Compound, Case, Functional, Remark, Result
germanium-alloyed rutile TiO2 containing 7 Ge in place of Ti per 8 formula units, "one quasi-random cell, stress-free, space group Immm, the ideal rutile cell's axes a ≤ b, single domain at 0 K and fixed strain", DFT (LDA), the same calculation in r2SCAN+rVV10 missed its lab check; undoped rutile TiO2 comes out much too soft, large-signal permittivity along b over ±1 MV/cm 19.9; b-axis polarisation at 1 MV/cm relative to zero field 1.67 μC/cm2; charged energy density for a b-axis field of 1 MV/cm 0.83 J/cm³
rutile modification of TiO2, "(111) film at -3% biaxial strain, space group Cm, the ideal rutile cell's axes a ≤ b, single domain at 0 K and fixed strain", DFT-PBEsol, "the same calculation in r2SCAN+rVV10 missed its lab check; functionals disagree on how polar it is; seems to include a switch that may be irreversible; the cell is polar, so this may be a frozen ferroelectric's response; undoped rutile TiO2 comes out much too soft", "ΔD/(ε0 ΔE) normal to the film between E = ±1 MV/cm 370; through-thickness polarization induced by a 1 MV/cm field (polarity with the weaker response) 10.01 μC/cm2; stored energy density U (E = 1 MV/cm, out of plane, stiffer polarity) 4.57 J/cm³"
a (001) superlattice of rock-salt MgO and BeO, "2 and 1 cation planes in turn, stress-free, space group Cc, pseudocubic axes a ≤ b, single domain at 0 K and fixed strain", DFT-PBEsol, "not checked against measurements; the rock-salt cell is probably only metastable; functionals give different forms of the rock-salt cell; functionals give different space groups; r2SCAN+rVV10 misses the rise in permittivity seen in real (Be,Mg)O films", "secant permittivity along the layer normal between ±1 MV/cm 10.1; polarization induced by 1 MV/cm (normal to the layers, in the stiffer sense) 0.81 μC/cm²; energy density stored at 1 MV/cm (normal to the layers, in the stiffer sense) 0.40 J/cm³; polarization induced by 1 MV/cm (normal to the layers, in the softer sense) 0.81 μC/cm²; energy density stored at 1 MV/cm (normal to the layers, in the softer sense) 0.41 J/cm³"
Sr-site-substituted SrTiO3 in the perovskite structure (4 Ca per 8 f.u.), "one quasi-random cell, (001) film clamped to the lattice of LaNiO3, space group Pm, pseudocubic axes a ≤ b, single domain at 0 K and fixed strain", DFT-PBEsol, "the same calculation in r2SCAN+rVV10 missed its lab check; the perovskite cell's tilts and polarity may come from its cation order; for one orientation of the dopants; the cell is polar, so this may be a frozen ferroelectric's response; omits the quantum motion that keeps real SrTiO3 non-polar", "ΔD/(ε0 ΔE) normal to the film between E = ±1 MV/cm 45.6; through-thickness polarization induced by a 1 MV/cm field (polarity with the weaker response) 3.54 μC/cm2; stored energy density U (E = 1 MV/cm, out of plane, stiffer polarity) 1.73 J/cm³"
anatase TiO2 co-doped with 3 Ga and 3 Ta on Ti sites per 8 formula units, "one special quasirandom structure, stress-free, space group P1, ideal anatase axes ordered a ≤ b, monodomain, fixed strain, T = 0 K", r²SCAN+rVV10 with PBEsol's Born charges and ε∞, this method missed its lab check, "large-signal permittivity along b over ±1 MV/cm 38.1; induced dipole moment per unit volume along b at 1 MV/cm (dielectrically stiffer sense) 3.11 μC/cm2; energy-storage density W at E = 1 MV/cm (E ∥ b, stiffer polarity) 1.56 J/cm³; electric-field-induced polarisation under 1 MV/cm in the more polarisable sense of the b axis 3.45 μC/cm2; stored energy density at 1 MV/cm along the b axis for the softer field polarity 1.74 J/cm³"
"perovskite SrTiO3:La,Al (1 La_Sr + 1 Al_Ti per 4 f.u.)", "lowest arrangement found, (001) film clamped to the lattice of SrRuO3, space group P1, pseudocubic axes a ≤ b, single domain at 0 K and fixed strain", DFT (LDA), "the same calculation in r2SCAN+rVV10 missed its lab check; for one orientation of the dopants; the cell is polar, so this may be a frozen ferroelectric's response; omits the quantum motion that keeps real SrTiO3 non-polar", "ΔD/(ε0 ΔE) normal to the film between E = ±1 MV/cm 52.8; through-thickness polarization induced by a 1 MV/cm field (polarity with the weaker response) 4.55 μC/cm2; stored energy density U (E = 1 MV/cm, out of plane, stiffer polarity) 2.26 J/cm³"
perovskite CaTiO3 with 7 Sn for Ti in 8 formula units, "one quasi-random cell, stress-free, space group P-1, pseudocubic axes a ≤ b ≤ c, single domain at 0 K and fixed strain", DFT-PBEsol, not checked against measurements; r2SCAN+rVV10 overestimates undoped CaTiO3's permittivity, "large-signal εr (E ∥ a, ±1 MV/cm) 29.5; polarization change ΔP along a under an applied field of 1 MV/cm 2.52 μC/cm2; dielectric energy density under a field of 1 MV/cm applied along a 1.26 J/cm³"
anatase TiO2 with 2 La for Ti and 1 O vacancy in 8 formula units, "lowest arrangement found, stress-free, space group P1, the ideal anatase cell's axes a ≤ b, single domain at 0 K and fixed strain", DFT (LDA), the same calculation in r2SCAN+rVV10 missed its lab check; the anatase cell is probably only metastable; the anatase cell is partly reconstructed, "large-signal εr (E ∥ a, ±1 MV/cm) 23.0; field-induced polarization along a at 1 MV/cm (stiffer sense) 1.94 μC/cm2; stored energy density ∫E dP from 0 to 1 MV/cm along a, in the stiffer sense 0.97 J/cm³; electric-field-induced polarisation at 1 MV/cm along the softer of the ±a directions 1.96 μC/cm2; energy storage density (ESD) at 1 MV/cm in the softer of the ±a directions 0.98 J/cm³"
a (001) superlattice of anatase TiO2 and SiO2, "3 and 1 cation planes in turn, stress-free, space group C2, the ideal anatase cell's axes a ≤ b, single domain at 0 K and fixed strain", r²SCAN+rVV10 with PBEsol's Born charges and ε∞, this method missed its lab check, secant permittivity along the layer normal between ±1 MV/cm 14.5; induced polarization perpendicular to the layers at E = 1 MV/cm 1.20 μC/cm2; capacitive energy density with an electric field of 1 MV/cm across the layers 0.60 J/cm³
rutile-structured TiO2 with 1 aluminum substituted for titanium and 1 interstitially incorporated lithium per 16 formula units, "stress-free monoclinic cell (Cm), most stable ordering examined, axes of the rutile prototype with a ≤ b, constant-strain values for one domain at 0 K", DFT (LDA), the same calculation in r2SCAN+rVV10 missed its lab check; the rutile cell can't hold a distortion that may lower it; undoped rutile TiO2 comes out much too soft, "differential permittivity along c averaged over fields from −1 to +1 MV/cm 133; c-axis induced polarization at E = 1 MV/cm 11.67 μC/cm2; Wst (1 MV/cm, E ∥ c) 5.75 J/cm³"
SrHfO3 crystallized in a perovskite lattice, "epitaxial (001) film, in-plane biaxial strain of 0%, orthorhombic Pnma, pseudocubic a ≤ b, monodomain, 0 K, strain held fixed", DFT-PBEsol, not checked against measurements, ΔD/(ε0 ΔE) normal to the film between E = ±1 MV/cm 29.3; induced out-of-plane polarisation at a field of 1 MV/cm 2.51 μC/cm2; energy stored per unit volume at a through-thickness field of 1 MV/cm 1.25 J/cm³
rutile TiO2 with 1 Ti replaced by Sc and 1 O by Cl in a supercell of 8 formula units, "stress-free monoclinic cell (Cm), most stable ordering examined, axes of the rutile prototype with a ≤ b, constant-strain values for one domain at 0 K", r²SCAN+rVV10 with PBEsol's Born charges and ε∞, "this method missed its lab check; seems to include a switch that may be irreversible; the cell is polar, so this may be a frozen ferroelectric's response; undoped rutile TiO2 comes out much too soft", "large-signal εr (E ∥ a, ±1 MV/cm) 110; field-induced polarization along a at 1 MV/cm (stiffer sense) 6.68 μC/cm2; stored energy density ∫E dP from 0 to 1 MV/cm along a, in the stiffer sense 3.04 J/cm³; electric-field-induced polarisation at 1 MV/cm along the softer of the ±a directions 12.61 μC/cm2; energy storage density (ESD) at 1 MV/cm in the softer of the ±a directions 3.07 J/cm³"
SrTiO3 crystallized in a perovskite lattice, "(110) film at -2% biaxial strain, space group Imm2, pseudocubic axes a ≤ b, single domain at 0 K and fixed strain", r²SCAN+rVV10 with PBEsol's Born charges and ε∞, "this method missed its lab check; functionals disagree on whether it's polar; seems to include a switch that may be irreversible; the cell is polar, so this may be a frozen ferroelectric's response; omits the quantum motion that keeps real SrTiO3 non-polar", "ΔD/(ε0 ΔE) normal to the film between E = ±1 MV/cm 248; through-thickness polarization induced by a 1 MV/cm field (polarity with the weaker response) 16.53 μC/cm2; stored energy density U (E = 1 MV/cm, out of plane, stiffer polarity) 5.65 J/cm³"
8-formula-unit perovskite SrTiO3 cell containing 1 Y in place of Ti and 1 H on interstitial sites, "minimum-energy configuration among those sampled, fully optimized, P1 symmetry, a ≤ b ≤ c in pseudocubic notation, monodomain, clamped-cell response at 0 K", r²SCAN+rVV10 with PBEsol's Born charges and ε∞, "this method missed its lab check; the field probably drives it into or near another form; the cell is polar, so this may be a frozen ferroelectric's response; omits the quantum motion that keeps real SrTiO3 non-polar", "large-signal permittivity along b over ±1 MV/cm 127; induced dipole moment per unit volume along b at 1 MV/cm (dielectrically stiffer sense) 5.64 μC/cm2; energy-storage density W at E = 1 MV/cm (E ∥ b, stiffer polarity) 2.55 J/cm³; electric-field-induced polarisation under 1 MV/cm in the more polarisable sense of the b axis 16.70 μC/cm2; stored energy density at 1 MV/cm along the b axis for the softer field polarity 8.47 J/cm³"
rutile modification of TiO2, "(110) film strained 50% of the way to the lattice of MoO2, space group Imma, the ideal rutile cell's axes a ≤ b, single domain at 0 K and fixed strain", r²SCAN+rVV10 with PBEsol's Born charges and ε∞, this method missed its lab check; undoped rutile TiO2 comes out much too soft, ΔD/(ε0 ΔE) normal to the film between E = ±1 MV/cm 97.0; induced out-of-plane polarisation at a field of 1 MV/cm 8.50 μC/cm2; energy stored per unit volume at a through-thickness field of 1 MV/cm 4.12 J/cm³
"(Sc + Ta)-doped rutile TiO2 (8-f.u. cell, Ti sites substituted with 2 Sc and 2 Ta)", "lowest arrangement found, stress-free, space group Imma, the ideal rutile cell's axes a ≤ b, single domain at 0 K and fixed strain", r²SCAN+rVV10 with PBEsol's Born charges and ε∞, this method missed its lab check; functionals disagree on whether it's polar; undoped rutile TiO2 comes out much too soft, "differential permittivity along c averaged over fields from −1 to +1 MV/cm 253; c-axis induced polarization at E = 1 MV/cm 22.29 μC/cm2; Wst (1 MV/cm, E ∥ c) 6.84 J/cm³"
rutile TiO2 with 2 Al for Ti and 1 O vacancy in 16 formula units, "lowest arrangement found, (110) film clamped to the lattice of RuO2, space group Cm, the ideal rutile cell's axes a ≤ b, single domain at 0 K and fixed strain", DFT-PBEsol, "the same calculation in r2SCAN+rVV10 missed its lab check; the rutile cell can't hold a distortion that may lower it; for one orientation of the dopants; the cell is polar, so this may be a frozen ferroelectric's response; undoped rutile TiO2 comes out much too soft", "ΔD/(ε0 ΔE) normal to the film between E = ±1 MV/cm 63.0; through-thickness polarization induced by a 1 MV/cm field (polarity with the weaker response) 5.36 μC/cm2; stored energy density U (E = 1 MV/cm, out of plane, stiffer polarity) 2.67 J/cm³"
rutile modification of TiO2, "(001) film clamped to the lattice of SnO2, space group I-4, the ideal rutile cell's axes a ≤ b, single domain at 0 K and fixed strain", r²SCAN+rVV10 with PBEsol's Born charges and ε∞, this method missed its lab check; undoped rutile TiO2 comes out much too soft, ΔD/(ε0 ΔE) normal to the film between E = ±1 MV/cm 171; induced out-of-plane polarisation at a field of 1 MV/cm 15.02 μC/cm2; energy stored per unit volume at a through-thickness field of 1 MV/cm 7.63 J/cm³
a (110) superlattice of rock-salt MgO and BeO, "2 and 2 cation planes in turn, stress-free, space group P1, pseudocubic axes a ≤ b, single domain at 0 K and fixed strain", DFT-PBEsol, "not checked against measurements; the rock-salt cell is probably only metastable; r2SCAN+rVV10 misses the rise in permittivity seen in real (Be,Mg)O films", secant permittivity along the layer normal between ±1 MV/cm 7.73; induced polarization perpendicular to the layers at E = 1 MV/cm 0.60 μC/cm2; capacitive energy density with an electric field of 1 MV/cm across the layers 0.30 J/cm³
rutile TiO2 with 1 Ti replaced by La and 1 O by Cl in a supercell of 8 formula units, "lowest-energy ordering found, stress-free Imm2 structure, ideal rutile setting with a ≤ b, clamped single-domain response at 0 K", r²SCAN+rVV10 with PBEsol's Born charges and ε∞, "this method missed its lab check; the cell is polar, so this may be a frozen ferroelectric's response; undoped rutile TiO2 comes out much too soft", "large-signal permittivity along b over ±1 MV/cm 50.1; induced dipole moment per unit volume along b at 1 MV/cm (dielectrically stiffer sense) 4.35 μC/cm2; energy-storage density W at E = 1 MV/cm (E ∥ b, stiffer polarity) 2.14 J/cm³; electric-field-induced polarisation under 1 MV/cm in the more polarisable sense of the b axis 4.35 μC/cm2; stored energy density at 1 MV/cm along the b axis for the softer field polarity 2.15 J/cm³"
silicon-alloyed rutile TiO2 containing 3 Si in place of Ti per 8 formula units, "one quasi-random cell, stress-free, space group P-1, the ideal rutile cell's axes a ≤ b, single domain at 0 K and fixed strain", DFT-PBEsol, the same calculation in r2SCAN+rVV10 missed its lab check; functionals give different space groups; undoped rutile TiO2 comes out much too soft, large-signal permittivity along b over ±1 MV/cm 46.0; b-axis polarisation at 1 MV/cm relative to zero field 3.99 μC/cm2; charged energy density for a b-axis field of 1 MV/cm 1.97 J/cm³
rutile TiO2 with 2 Al_Ti and 1 V_O per 8-f.u. cell, "lowest-energy configuration found, (101) film epitaxially strained to IrO2, space group P1, ideal rutile axes, single domain at 0 K and constant strain", r²SCAN+rVV10 with PBEsol's Born charges and ε∞, this method missed its lab check; undoped rutile TiO2 comes out much too soft, "ΔD/(ε0 ΔE) normal to the film between E = ±1 MV/cm 59.5; through-thickness polarization induced by a 1 MV/cm field (polarity with the weaker response) 5.07 μC/cm2; stored energy density U (E = 1 MV/cm, out of plane, stiffer polarity) 2.48 J/cm³"
RP-structured Sr4Ti3O10, "(001) film at +1% biaxial strain, space group Fmm2, the ideal Ruddlesden-Popper cell's axes a ≤ b, single domain at 0 K and fixed strain", r²SCAN+rVV10 with PBEsol's Born charges and ε∞, "this method missed its lab check; functionals disagree on whether it's polar; the cell is polar, so this may be a frozen ferroelectric's response", ΔD/(ε0 ΔE) normal to the film between E = ±1 MV/cm 33.5; induced out-of-plane polarisation at a field of 1 MV/cm 2.88 μC/cm2; energy stored per unit volume at a through-thickness field of 1 MV/cm 1.44 J/cm³
rutile-phase TiO2 containing 1 Sc and 1 V in place of Ti atoms per 8 formula units, "stress-free P1 phase, most stable arrangement tested, ideal rutile frame with a ≤ b, single-domain state at fixed strain and 0 K", DFT (LDA), "the same calculation in r2SCAN+rVV10 missed its lab check; the cell is polar, so this may be a frozen ferroelectric's response; undoped rutile TiO2 comes out much too soft", "differential permittivity along c averaged over fields from −1 to +1 MV/cm 78.3; ΔPc at 1 MV/cm (E ∥ c, stiffer sense) 6.79 μC/cm2; stored energy density U for a 1 MV/cm field in the less polarizable sense of the c axis 3.37 J/cm³; ΔPc at 1 MV/cm (E ∥ c, softer sense) 6.90 μC/cm2; U_stored (E = 1 MV/cm, E ∥ c, softer polarity) 3.44 J/cm³"